We ran r²SCAN on the (001) surface of Ti2Fe3Pt4 in C2/m (7.7 Å film) (remark: doubtful) and found that its net magnetic moment μ is 1.00 μ_B/atom.
When the (100) surface of Fe5Co3 in I4/mmm (9.9 Å film) is calculated with GGA-PBEsol, the net magnetic moment μ is 2.29 μ_B/atom.
When a sheet of MnAsSe4 in C2/m (1 layer) is calculated with HSE, the net magnetic moment μ is 0.39 μ_B/atom.
We ran HSE on the (110) face of Bi2 Br2 Mg1 Mn1 S4 in No. 12 (11.1-Å-thick slab) (remark: not the ground state) and found that its net magnetic moment μ is 0.50 μ_B/atom.
When Fe5 Ge2 Si1 in No. 139 is calculated with GGA-PBEsol, the net magnetic moment μ is 0.49 μ_B/atom.
We ran LDA on La1 O6 Ru2 Sc1 in No. 146 and found that its net magnetic moment μ is 0.20 μ_B/atom.
When Co4 Ni8 Pt1 in No. 12 is calculated with HSE12s (remark: doubtful: the cells may be in different spin or electronic states, so their differences needn't come from the stated change), the net magnetic moment μ is 1.26 μ_B/atom.
We ran r²SCAN on Ce1 Cu1 O1 S1 in No. 129 and found that its net magnetic moment μ is 0.25 μ_B/atom.
When the (0001) face of Fe3 Pt1 in No. 194 (19.2-Å-thick slab) is calculated with r²SCAN, the net magnetic moment μ is 2.32 μ_B/atom.
We ran r²SCAN+rVV10 on the (100) face of Co3 Pd1 in No. 139 (5.4-Å-thick slab) and found that its net magnetic moment μ is 1.57 μ_B/atom.
We ran r²SCAN on the (100) face of Al1 Co1 Ge1 in No. 129 (7.8-Å-thick slab) and found that its net magnetic moment μ is 0.06 μ_B/atom.
We ran r²SCAN on the (100) face of Ge2 Mn1 Pt7 in No. 139 (7.9-Å-thick slab) and found that its net magnetic moment μ is 0.44 μ_B/atom.